Computed values

SCAN run on tetragonal SrH4N2 (I41/amd) (remark: doubtful: it includes the strain energy of another functional's geometry) finished: formation energy = -0.67 eV per atom; vs experimental value: formation enthalpy -83.2 kcal/mol (298 K)
r2SCAN+D3(BJ) run on monoclinic Bi3SbS2Se4 (Pm) finished: formation energy = -0.43 eV per atom
PBEsol run on tetragonal MgW4Ir5 (P4/mmm) finished: lowest optical phonon at the zone centre (negative if imaginary) = 48.79 cm⁻¹
SCAN run on monoclinic In5GaTeSe5 (Cm) (remark: doubtful: it includes the strain energy of another functional's geometry) finished: formation energy = -0.57 eV per atom
MS1 run on tetragonal Ni2Si (P4/nmm), (100) slab, 11.9 Å film finished: density of states within about 0.2 eV of the Fermi level = 0.350 states/eV per atom
r²SCAN run on orthorhombic Lu5Sn3O (Fmmm), substitutional N on the O site, 1 in 4 finished: density of states within about 0.4 eV of the Fermi level = 0.513 states/eV per atom
HSE06 run on C11b Cr2Al, substitutional Ge on the Al site, 1 in 9 finished: density of states within about 0.4 eV of the Fermi level = 0.462 states/eV per atom
PBEsol run on orthorhombic Sr2Sn (Pnma), (001) slab, 10.0 Å film finished: electron affinity = 2.41 eV
HSE06 run on rhombohedral Ba2MgB2O6 (R-3m), substitutional Cl on the O site, 1 in 24 finished: computed widest gap near the Fermi level = 3.026 eV, computed gap between filled and empty levels = 2.610 eV, net spin moment of the cell = 1 μB, largest spin moment on one atom = 0.142 μB
r2SCAN+D4 run on trigonal In2AlN3 (P-3m1), (11-20) slab, 9.4 Å film finished: surface energy = 2.01 J/m²
PBEsol run on monoclinic Sc2Mn2Ga2C (C2/m), (100) slab, 8.7 Å film (remark: doubtful) finished: magnetic moment = 0.37 μB per atom
HSE03 run on PdNi7Ge2Si6 (Pm), neutral Ni vacancy (next to 2 Ni, 2 Pd and 6 Si), 32-atom cell finished: density of states within about 0.4 eV of the Fermi level = 0.244 states/eV per atom
MS1 run on tetragonal Cs2RhF4Cl2 (I4/mmm), neutral Cl self-interstitial, 36-atom cell, from the pure elements (remark: doubtful: it includes the strain energy of another functional's geometry) finished: formation energy = 1.30 eV
HSE06 run on monoclinic Y4CoPd (C2/c), (001) slab, 7.6 Å film (remark: doubtful: it includes the strain energy of another functional's geometry) finished: surface energy = 0.98 J/m²
PBEsol run on tetragonal Y2Ir3NiAl4 (P-4m2), neutral antisite Ni on the Y sublattice, 30-atom cell, from the pure elements (remark: doubtful: it relaxed to a cell whose proportions differ from the given one's by over 8%) finished: formation energy = 3.63 eV
SevenNet-0+D3(BJ) (machine-learned potential) run on monoclinic Cs2BaCd2Se4 (C2/m) finished: bulk modulus = 22 GPa